DFT results

Calculations on interstitial B at the metastable form of the coincidence interface of Al-terminated θ-CuAl2(001) with N-terminated WC-type TaN(0001) (one solute atom per 1.08 nm², matched at 3:15 surface cells, rotated by 15°, TaN strained by 0.1% and -3.7%) with r2SCAN meta-GGA (remark: not checked against measurements; an idealized interface, with no sites tried inside the TaN; the clean interface may be only metastable; a lower structure may exist; the fracture surfaces are metastable; the conductor would break within itself first) yield an EFS^seg, bulk CuAl2 interstitial site to CuAl2 fracture surface (negative if bound) of -0.69 eV.